{"formula": "YHOSe", "sg": "P2_1/m, monoclinic", "xc": "HISS", "calculated minimum direct energy gap [eV]": 4.191}
{"formula": "Zn2GaBiO6", "sg": "R3, rhombohedral", "xc": "PBEsol", "calculated E_gap [eV]": 0.3}
{"formula": "Cu3AsSe2S2", "sg": "Cmm2, orthorhombic", "xc": "HSE06", "average volume per atom [Å3/atom]": 20}
{"formula": "Ga2B2P3Sb", "sg": "R3m, rhombohedral", "xc": "PBEsol", "bulk modulus B_0 [GPa]": 100}
{"formula": "MgLaCuGa", "sg": "F-43m, cubic", "xc": "PBEsol", "θ_D from elastic constants [K]": 263.6}
{"formula": "Ta3Nb3As3Sb2P", "sg": "C2, monoclinic", "case": "at 2 GPa", "xc": "HSE06", "average volume per atom [Å3/atom]": 18}
{"formula": "SrRuP", "sg": "P4/nmm", "xc": "LDA", "density of states N(E) averaged over approximately E_F ± 0.2 eV [states/eV per atom]": 0.555}
{"formula": "body-centered cubic K", "xc": "r2SCAN", "a [Å]": 5.346, "density [g/cc]": 0.850, "mean distance to the closest neighbouring atom [Å]": 4.630, "min. K–1NN distance [Å]": 4.630, "longest K bond length in the first coordination shell [Å]": 4.630, "observed": "a = 5.34 Å (bcc, 298 K), density 860 kg/m³ (at STP)"}
{"formula": "BaCa4O5", "sg": "C2/m, monoclinic", "xc": "HSE06", "calculated minimum direct energy gap [eV]": 4.780}
{"formula": "Pb2HgS3", "sg": "Cmcm, orthorhombic", "xc": "HSE06", "calculated minimum direct energy gap [eV]": 1.453}
{"formula": "MoSi2-type Ti2Zn", "xc": "HSE06", "lowest ω_opt(Γ) (< 0 if imaginary) [cm^-1]": 194.5}
{"formula": "Mg2Y2AgAu3", "sg": "I4mm, tetragonal", "xc": "r2SCAN", "average volume per atom [Å3/atom]": 21}